First-principles data

| Compound | Space group | Case | Method | Remark | Result |
|---|---|---|---|---|---|
| rearranged form of fluorinated β-Ga2O3(010), with terminal F and bridging F | - | recoil ejection of GaF from the surface, one trajectory at a recoil energy of 14.49 eV, collective outward-normal kick to GaF including bridging ligands, 2 Ga-O, 3 Ga-F and 1 F-Ga surface bonds, Ga 1.57 Å below the highest atom, 1.37 nm² cell, 0 K, departing species defined as the kicked atoms and any ligands hanging on them, excluding any that split off | r2SCAN molecular dynamics | - | restoring (binding) force on the ejecting fragment at 9.47 fs 6.10 eV/Å; restoring (binding) force on the ejecting fragment at 20.1 fs 4.52 eV/Å; restoring (binding) force on the ejecting fragment at 32.06 fs 4.11 eV/Å; restoring (binding) force on the ejecting fragment at 44.54 fs 4.71 eV/Å; restoring (binding) force on the ejecting fragment at 62.05 fs 4.45 eV/Å; restoring (binding) force on the ejecting fragment at 83.26 fs 0.89 eV/Å |
| cubic ruthenium aluminide | Pm-3m | vacancy-mediated hafnium diffusion, from substitutional Hf on the Ru sublattice plus an Ru vacancy, the most stable pair having Hf on an Al site | RPBE on r2SCAN geometries | not checked against measurements; the host rearranges differently round the pair and the lone vacancy | vacancy–solute binding energy, positive for attraction 0.43 eV |
| amorphous In-Zn oxide (In:Zn = 1:5) | - | Zn atom (bonded to 4 O; 3.67 Å from the defect) at an O vacancy (charge 0; the missing O was bonded to 4 Zn; nearest metals Zn at 1.6 Å, Zn at 1.7 Å, Zn at 1.8 Å, Zn at 2.5 Å and In at 3.0 Å) | r²SCAN | such values missed their lab check; a learned potential made the glass; it may ionize in a larger cell | nuclear quadrupole coupling constant C_Q of ⁶⁷Zn 14.6 MHz; quadrupole asymmetry parameter η 0.80 |
| amorphous SiO2 (densified) containing one interstitial Co atom | - | net charge +1, mean of per-cell minimum-energy sites | r²SCAN | this method missed its lab check; the glass is a bond-switching model | nearest-neighbour distance from Co 2.17 Å |
| low-density a-InGaZnO4 model with ρ = 5.24 g·cm⁻³ | - | O atom (bonded to 2 In and 1 Ga; 1.76 Å from the defect) at interstitial H (charge +1; as a hydroxyl; nearest metals Zn at 2.4 Å, Zn at 2.4 Å, Zn at 2.7 Å, In at 2.8 Å and Ga at 2.9 Å) | r²SCAN | not checked against measurements; a learned potential made the glass; includes a lasting rearrangement of the glass; without the cell's charged background, about 0.2 eV higher per unit of positive charge; with the core hole its sign may differ | initial-state oxygen 1s core-electron binding energy minus its mean value in the film without defects -0.31 eV; initial-state O 1s core-level shift (CLS) from the same atom's binding energy in the pristine structure 0.32 eV |
| α-cristobalite SiO2(101) with a single-silanol density of 4.9 nm⁻² | - | band of the Si-O stretch of OH bonded to Si (mixed with the motion of the slab's own bonds; 2 modes per cell) at the reacting site after the step O-HfCl3* + tBuOH → O-HfCl2(OtBu)* + HCl (earlier: HfCl4 binds at O-H and loses Cl as HCl), in-plane cell area of 1.6 nm² | r2SCAN+rVV10 | not checked against measurements; the product may have lower forms | IIR per cell (E ⊥ surface) 58 km/mol |
| Mo(110) (clean) | - | band of the scissor of CH2 bonded to C and Ru (mixed with the C-C stretch of CH2 bonded to C and Ru; 2 modes per cell) at the reacting site after the step Ru(dmbd)(CO)3 → Ru(dmbd)(CO)2* + CO* (dmbd = 2,3-dimethylbutadiene), in-plane cell area of 1.1 nm² | rev-vdW-DF2 | not checked against measurements; the product may have lower forms | IIR per cell (E ⊥ surface) 0.0 km/mol |
| amorphous indium gallium oxide (1:2 In:Ga) with one O replaced by F | - | q = +1, fluoride, d(F–Ga) = 1.98 Å, 1.98 Å | r²SCAN | a learned potential made the glass | highest defect-mode frequency in the harmonic, fixed-host approximation 371 1/cm; Bader effective charge of that F -0.79 e |
| parallel bilayer of GaSe-type AlS in AbbA BccB stacking | - | stacking listed bottom to top, anions in uppercase | optB86b-vdW | not checked against measurements | calculated bandgap energy 1.85 eV |
| atom of tantalum in place of silicon at the coincidence boundary between the Si-terminated (111) face of CoSi2 and (0001)-oriented β-Si3N4 | - | 1 solute per 0.49 nm², 4:1 surface unit cell match, twist angle 0°, Si3N4 strain -1.2% and -1.2% | r²SCAN | not checked against measurements; an idealized interface, with no sites tried inside the Si3N4; depends on the coverage, as the cell is narrow; the fracture surfaces are metastable | free-surface segregation energy from a substitutional site in bulk CoSi2 (negative if bound), solute on the CoSi2 fracture surface -0.44 eV |
| the gas-phase dissociative electron attachment e⁻ + Te(OH)(OtBu) → Te(OH)⁻ + OtBu | - | - | ωB97M-V//ωB97X-D3(BJ) | not checked against measurements | thermodynamic energy threshold E_thr at 0 K 0.64 eV |
| abstraction Nb(CH3)3Cl2(g) + O(g) → Nb(CH2)(CH3)2Cl2(g) + OH(g) | - | - | ωB97X-D3(BJ) | a species has a lower, rearranged form | 298 K reaction entropy at 1 bar 36.1 J/(mol K); zero-point energy correction to the reaction enthalpy -12.0 kJ mol⁻¹ |